Calculated properties

Y4HfC3N2 (Cm) / DFT (PBEsol) / density of electronic states g(E) within roughly 0.4 eV on either side of the Fermi level 0.476 states/eV per atom / mixing enthalpy with respect to I4/m Y4HfN5 and I4/m Y4HfC5 4.467 meV/atom
intermetallic Rh5Cu (C2/m) / HSE06 hybrid DFT / density of electronic states g(E) within roughly 0.2 eV on either side of the Fermi level 0.988 states/eV per atom